| formula | space group | system | functional | remark | ΔE_sub [eV] |
|---|---|---|---|---|---|
| LaY5Bi6 | C2/m | Ge substituting for Bi (site 2 of 2), 1 in 18 | optB88-vdW | doubtful: it includes the strain energy of another functional's geometry | 0.6 |
| chalcopyrite CuBSe2 | - | Bi atom occupying a Cu lattice site (BiCu), substituted fraction x = 1/10 | GAM | doubtful: it includes the strain energy of another functional's geometry | 3.7 |
| ordered Cd0.25Zn0.75Se | Cm | substitutional B impurity at the Zn site (site 1 of 3), 1 in every 12 substituted | SevenNet-l3i5 (machine-learned potential) | - | 2.0 |
| AgCrTiS4 | P2/m | Cd atom occupying a Cr lattice site (CdCr), substituted fraction x = 1/4 | r²SCAN | - | 2.6 |
| Ta3Mo13 | Amm2 | Nb atom occupying a Ta lattice site (NbTa) (site 1 of 2), substituted fraction x = 1/6 | r²SCAN | - | 0.2 |
| zinc-blende InSb | F-43m | Mo substituting for In, 1 in 16 | MACE-MPA-0 (machine-learned potential) | - | 2.6 |
| CuBi4Te7 | P-3m1 | Ti substituting for Bi (site 2 of 2), 1 in 12 | r2SCAN+rVV10+SOC | doubtful: it includes the strain energy of another functional's geometry | -1.5 |
| wurtzite-stannite Cu2ZnSiS4 | - | Cr atom occupying a Zn lattice site (CrZn), substituted fraction x = 1/4 | HSE | doubtful: it includes the strain energy of another functional's geometry | 0.4 |
| fluorite-type NiSi2 | - | Ir atom occupying a Si lattice site (IrSi), substituted fraction x = 1/16 | r²SCAN | - | 0.1 |
| Ca2AuCu3Ge4 | P-4m2 | In atom occupying an Au lattice site (InAu), substituted fraction x = 1/4 | HSE | doubtful: it includes the strain energy of another functional's geometry | 0.3 |
| Sc3Cu2Al7 | C2/m | Ge atom occupying an Al lattice site (GeAl) (6-fold site), substituted fraction x = 1/21 | MACE-MPA-0 (machine-learned potential) | - | 0.2 |
| HInO2 | P2_13 | Pb atom occupying an In lattice site (PbIn), substituted fraction x = 1/8 | r2SCAN+rVV10 | - | 2.6 |
| Ba2ZrFeO6 | Fm-3m | Sr atom occupying a Ba lattice site (SrBa), substituted fraction x = 1/6 | r²SCAN | doubtful: it includes the strain energy of another functional's geometry | 0.0 |
| beta-Bi2Ti4O11 | - | Zr atom occupying a Ti lattice site (ZrTi) (site 2 of 2), substituted fraction x = 1/8 | MS-PBEl | doubtful: it includes the strain energy of another functional's geometry | -0.7 |
| ScNi2Al3 | P6_3/mmc | Au atom occupying a Ni lattice site (AuNi), substituted fraction x = 1/16 | r2SCAN-L | doubtful: it includes the strain energy of another functional's geometry | 0.8 |
| Zn3Ga2Se6 | R3 | Sb atom occupying a Se lattice site (SbSe) (site 1 of 4), substituted fraction x = 1/18 | WC | doubtful: it includes the strain energy of another functional's geometry | 2.2 |